Simulation summary

MgBe₂Te₃ (Cc, no. 9) / RS-DDH / calculated band gap Eg: 2.9 eV
ordered Mg₀.₅Hg₀.₅S (R3̄m, no. 166), at 2 GPa / GW (G₀W₀@r²SCAN) / calculated band gap Eg: 2.9 eV
BaMgAl (I4/mmm, no. 139), -2% uniaxial strain along [110] / r²SCAN / a-axis lattice constant: 4.825 Å / length of lattice vector c: 16.38 Å / ρ: 3.288 g/cc / ⟨dNN⟩: 3.119 Å / shortest bond length from Ba to its first coordination sphere: 3.605 Å / maximum first-shell Ba–neighbour separation r_max: 4.271 Å
K₂OsO₂BrCl₃ (Fmm2, no. 42) / r²SCAN (remark: doubtful) / me*: 5.69 m0